First-principles data

diffusion of the pair of substitutional Cl and a vacancy on Cu sites along the Σ5 (310)[001] symmetric tilt grain boundary in θ-CuAl2 | DFT (r2SCAN) (remark: not checked against measurements; the defect's lowest form includes an antisite, and might come apart) | ΔE_seg (reference: same defect in bulk CuAl2, negative = segregation favored) -0.86 eV
diffusion of the interstitial C along the coincidence interface of Al-terminated θ-CuAl2(001) with N-terminated WC-type TaN(0001), 3:15 heterointerface supercell, azimuthal angle 15°, misfit strain of 0.1% and -3.7% accommodated in TaN | DFT (PBEsol) (remark: the same calculation in r2SCAN missed its lab check; an idealized interface; metastable, as the host can rebuild around the defect) | ΔE_seg (reference: same defect in bulk CuAl2, negative = segregation favored) -0.52 eV